- polar orthorhombic (Pca2_1) HfO2, Y on 12.5% of cation sites, Ge on 6.25% of cation sites, compensating O vacancies on 3.12% of O sites, stress-free, one quasi-random Hf26Y4Ge2O62 cell, single domain, axis 1 the long one and 3 along the polarization as counted from fluorite: r2SCAN+rVV10 (remark: not checked against measurements) d31 -1.2 pm/V, d32 -1.5 pm/V, d15 1.6 pm/V, d24 10.9 pm/V